- CrIr2 (Cmcm): HSE12 calculated bandgap 0.00 eV